Computed values

Formula & Space group & Theory & Bulk modulus B [GPa] \\
\hline
HfZrS3Se & Cm & PET-OMat-S+D3(BJ) (machine-learned potential) & 36 \\
SiSn & F-43m & PBE & 55 \\